Calculated properties

Within Boltzmann transport at a constant relaxation time (r2SCAN's bands fitted to HSE06's, with spin-orbit coupling), Tl2PbOsO6 (R-3) is found to have a N_v*K* (p = 10²¹ cm⁻³, T = 600 K) of 5.2.